First-principles data

Crystal, Space group, Case, Functional, Remark, Magnetization M [μB/atom], expt.
MnGeO2, Cmc21, ε_biax = +1% in the (010) plane, r²SCAN+rVV10, -, 0.00, -
FeVO4, C2/m, -, DFT-r2SCAN, not the ground state, 0.83, -
Co3Rh2, Fmmm, at 2.5 gigapascals, DFT-PBEsol, -, 1.18, -
Co5Mo, Cmmm, -, DFT-r2SCAN, -, 1.13, -
CuAl2-type Sn2Fe, -, ε_biax = -1.6% in the (001) plane, DFT-PBEsol, -, 0.44, -
Co2AlGe, Fm-3m, -, DFT-HSE06, -, 0.40, -
GaCo2PtSc4, R-3m, -, PBEsol+SOC, -, 0.17, -
MnAl, Pm-3m, "+2.4% biaxial strain in the (001) plane, other dimensions held", DFT-PBEsol, -, 0.95, -
CuPt4NiCo4, Cm, at 3 gigapascals, DFT-PBEsol, -, 0.91, -
PtVS2Te2, P2/m, -, r²SCAN+D3(BJ), -, 0.28, -
CoFe3, Immm, -, DFT-r2SCAN, -, 2.47, CoFe3 (phase not stated): saturation moment per atom = 2.5 μB (approximate peak value of Fe-Co alloys near this composition)
Fe3Co2Ni7, C2, -2% biaxial strain in the (001) plane, mBEEF, -, 1.44, -